- C3H7O8Yb (P-1, no. 2): r2SCAN+rVV10 stiffness coefficient c44 8.6 GPa, stiffness coefficient c55 13.0 GPa, stiffness coefficient c66 5.1 GPa, stiffness coefficient c14 -7.8 GPa, stiffness coefficient c15 -11.5 GPa, stiffness coefficient c16 1.1 GPa
- Tl2HgGeTe4 (I-42m): r2SCAN shifted to the HSE06 gap + SOC n_∞ 3.86, electronic part of the relative permittivity (ε_el) 14.9, real part of the complex refractive index at 589 nm 4.07, Δn (long-wavelength limit) 0.177, birefringence (λ = 589 nm) 0.732, direct optical absorption onset E_onset at 1 μm⁻¹ 0.74 eV
- Cs3SrCa2F9 (P-3m1): HSE calculated lowest direct bandgap 8.97 eV, calculated E_g (with SOC) 8.93 eV
- W3MoB4 (Imm2, no. 44): r²SCAN B_0 353 GPa
- BaBr2F8 (I-4, no. 82): r2SCAN shifted to the HSE06 gap index of refraction at 589 nm for light polarized perpendicular to the c-axis 1.76, n (E ∥ c, λ = 589 nm) 1.58
- Y3Pt3Al (Cmcm, no. 63): r²SCAN V_zz at the Al nucleus 3.55 ×10²¹ V/m², EFG asymmetry (Al) 0.46, size of the Al NMR quadrupolar coupling C_Q 12.6 MHz, highest nuclear quadrupole resonance frequency of aluminum 3.63 MHz
- ScSnTe3 (P2_1/m, no. 11): r2SCAN+rVV10 V_zz at the Sc nucleus 0.64 ×10²¹ V/m², EFG asymmetry (Sc) 0.49, size of the Sc NMR quadrupolar coupling C_Q 3.41 MHz, highest nuclear quadrupole resonance frequency of scandium 0.712 MHz, V_zz at the Sn nucleus -4.05 ×10²¹ V/m², EFG asymmetry (Sn) 0.33
- BaSrAg2Bi2 (P-3m1, no. 164): r2SCAN+rVV10 size of the Sr NMR quadrupolar coupling C_Q 3.19 MHz, highest nuclear quadrupole resonance frequency of strontium 0.531 MHz, V_zz at the Ag nucleus 14.1 ×10²¹ V/m², EFG asymmetry (Ag) 0.00, V_zz at the Bi nucleus -32.6 ×10²¹ V/m², EFG asymmetry (Bi) 0.00
- Mo3Rh2Ir3 (Immm, no. 71): r²SCAN R at λ = 450 nm 67 %, R at λ = 550 nm 70 %, R at λ = 633 nm 69 %, R at λ = 650 nm 69 %
- Zr3Mn2Ga6 (Pmmn, no. 59): r²SCAN gallium 4p occupation number per atom 2.3, mean energy of the filled gallium 4p states measured from the Fermi level -3.26 eV
- Na2Cu2ThS4 (C2/m, no. 12): r²SCAN V_zz at the Na nucleus 0.71 ×10²¹ V/m², EFG asymmetry (Na) 0.11, size of the Na NMR quadrupolar coupling C_Q 1.79 MHz, highest nuclear quadrupole resonance frequency of sodium 0.896 MHz, V_zz at the Cu nucleus 1.21 ×10²¹ V/m², EFG asymmetry (Cu) 0.32
- C10H13NO3 (P-1, no. 2): r2SCAN+rVV10 average atomic basin volume of carbon from Bader analysis 9.9 Å3, average atomic basin volume of hydrogen from Bader analysis 4.7 Å3, average atomic basin volume of oxygen from Bader analysis 17.8 Å3, average atomic basin volume of nitrogen from Bader analysis 9.3 Å3
- CuAu-ordered CuAlSe2: HSE calculated E_g 2.1 eV [measured: CuAlSe2 (chalcopyrite, I-42d): band gap 2.71 eV]
- Cu2FeO4 (I4_1/amd, no. 141): r2SCAN+U minimum Cu–O interatomic distance 1.87 Å, minimum Fe–O interatomic distance 1.89 Å
- KEu2Cd2Sb3 (Pnma, no. 62): r2SCAN+rVV10 minimum Cd–Sb interatomic distance 2.81 Å, minimum Eu–Sb interatomic distance 3.26 Å, minimum K–Sb interatomic distance 3.38 Å
- NaCu4O(PO4)2Cl (P2_1/c, no. 14): r²SCAN formation energy from the elements -1.6 eV per atom